Simulation summary

Crystal & Space group & Case & Theory & Remark & Result \\
\hline
K2NaSbO4 & I-4 & (100) surface, 15.3 Å film & LDA & doubtful: it includes the strain energy of another functional's geometry & surface energy 0.4 J/m² \\
Cu$_{2}$NbZr$_{3}$ & P4/mmm, tetragonal & neutral Cu monovacancy, 24-atom supercell & SOGGA11 & - & density of states within about 0.4 eV of the Fermi level 1.222 states/eV per atom \\
CuO$_{6}$Ta$_{2}$(100) & P$\bar{1}$, triclinic & 14.6 Å thick & LDA+U & not the ground state & net moment 0.1 μB per atom \\
Ni10Al2SeS3 & Amm2 & - & r²SCAN+rVV10 & - & density of states within about 0.4 eV of the Fermi level 0.515 states/eV per atom; energy of mixing from Ni5AlSe2 and Ni5AlS2 in the I4/mmm structure -0.712 meV/atom \\